{"formula": "Nb2B3", "sg": "Cmcm", "case": "(001) surface, 9.3 Å film", "xc": "optPBE-vdW", "remark": "doubtful: it includes the strain energy of another functional's geometry", "surface energy σ [J/m2]": 3.09}
{"formula": "ZrVMoGa4", "sg": "I-4m2", "xc": "vdW-DF-cx", "remark": "doubtful: it includes the strain energy of another functional's geometry", "enthalpy of formation [eV atom⁻¹]": -0.36}
{"formula": "Y2Pt8P", "sg": "Cm, #8", "xc": "vdW-DF-cx", "density of states within about 0.4 eV of the Fermi energy [states/eV per atom]": 0.450}
{"formula": "YPt2Al3", "sg": "P-3m1, #164", "case": "Zn at the Al position (Zn_Al), substituted fraction x = 1/27", "xc": "DFT-r2SCAN", "unit-cell parameter a [Å]": 5.366, "lattice constant c [Å]": 4.189, "mean distance between the dopant and its 8 nearest neighbours [Å]": 2.644, "per-atom volume change ΔV/V_0 [%]": -0.147}
{"formula": "SnSi7Ge8", "sg": "Pmm2, #25", "xc": "DFT-r2SCAN", "unit-cell parameter a [Å]": 3.968, "b [Å]": 7.941, "lattice constant c [Å]": 11.23}
{"formula": "MnCu3Te4", "sg": "P-43m", "case": "neutral Mn-on-Te antisite, 32-atom cell, from the pure elements", "xc": "PET-OMat-S (machine-learned potential)", "defect formation energy [eV]": 2.58}
{"formula": "Y2PtAs2", "case": "(11-20) thin film, film thickness ~8 Å, plane indexed on the ordered lattice, Ni replacing the outermost Pt atoms", "xc": "HISS", "E_vac − E_VBM [eV]": 3.79}
{"formula": "LaYInGa", "case": "(110) film, about 8 Å thick, with Tl for the outermost In", "xc": "MGGAC", "density of states within about 0.2 eV of the Fermi energy [states/eV per atom]": 1.011}